{"compound": "CrFe2Ru", "space_group": "I-4m2", "method": "OFR2", "remark": "doubtful", "density of electronic states g(E) within roughly 0.4 eV on either side of the Fermi level [states/eV per atom]": 1.182, "spin polarization near the Fermi level [%]": -3.18, "maximum local spin moment [Bohr magnetons]": 1.771}
{"compound": "AlCo₂YZr", "space_group": "Imm2", "method": "TM", "density of electronic states g(E) within roughly 0.4 eV on either side of the Fermi level [states/eV per atom]": 0.966}
{"compound": "C₂CoSc", "space_group": "Amm2", "method": "HISS", "density of electronic states g(E) within roughly 0.4 eV on either side of the Fermi level [states/eV per atom]": 0.173}
{"compound": "Hf₃Nb₃Sn₂", "space_group": "R-3", "system": "superlattice with 2/2 periodicity", "method": "HSE06", "density of electronic states g(E) within roughly 0.4 eV on either side of the Fermi level [states/eV per atom]": 0.702}
{"compound": "AgCuAuI4", "space_group": "I-4", "method": "PBEsol+D3(BJ)", "density of electronic states g(E) within roughly 0.4 eV on either side of the Fermi level [states/eV per atom]": 0.720}
{"compound": "Ti6TeS", "space_group": "C2/m", "system": "2 + 2 superlattice", "method": "HSE06", "density of electronic states g(E) within roughly 0.4 eV on either side of the Fermi level [states/eV per atom]": 0.531}
{"compound": "V2InC", "space_group": "P63/mmc", "method": "SCAN", "density of electronic states g(E) within roughly 0.4 eV on either side of the Fermi level [states/eV per atom]": 0.662}
{"compound": "MoS₂SeTeTi", "space_group": "P3m1", "system": "superlattice with 1/1 periodicity", "method": "r²SCAN+rVV10", "density of electronic states g(E) within roughly 0.4 eV on either side of the Fermi level [states/eV per atom]": 0.342}
{"compound": "Y3CdN", "space_group": "P4/mmm", "method": "WC", "density of electronic states g(E) within roughly 0.4 eV on either side of the Fermi level [states/eV per atom]": 0.979}
{"compound": "Al₂CuRu₂", "space_group": "P4/m", "system": "superlattice with 1/1 periodicity", "method": "LDA", "density of electronic states g(E) within roughly 0.4 eV on either side of the Fermi level [states/eV per atom]": 0.656}
{"compound": "BCMn₄", "space_group": "Pbcm", "system": "superlattice with 2/2 periodicity", "method": "PBEsol", "density of electronic states g(E) within roughly 0.4 eV on either side of the Fermi level [states/eV per atom]": 1.118}
{"compound": "CrMnS₄", "space_group": "P-3m1", "system": "superlattice with 2/2 periodicity", "method": "optB88-vdW", "density of electronic states g(E) within roughly 0.4 eV on either side of the Fermi level [states/eV per atom]": 0.324, "spin polarization near the Fermi level [%]": 61.84, "maximum local spin moment [Bohr magnetons]": 1.162}